1. heavily Be-doped 4H-SiC (P6_3mc) with 6.25% substitution on the C sublattice (3.0×10²¹ cm⁻³), periodic array of neutral dopants, site beside 4 Si (quasi-cubic), at the undoped r2SCAN lattice, site symmetry 3m, no spin-orbit coupling: TASK on r²SCAN geometries (remark: not checked against measurements; another form is close in energy, and other methods may prefer it; the valence band edge is ill-defined) calculated mean energy of the third-lowest minority-spin impurity band in the gap (above the valence band edge) 1.70 eV, calculated bottom of the third-lowest minority-spin impurity band in the gap (above the valence band edge) 0.89 eV, calculated top of the third-lowest minority-spin impurity band in the gap (above the valence band edge) 2.49 eV, filling of the third-lowest minority-spin impurity band in the gap 6.0 %, share on Be of the third-lowest minority-spin impurity band in the gap 29 %, share on Be's neighbors of the third-lowest minority-spin impurity band in the gap 37 %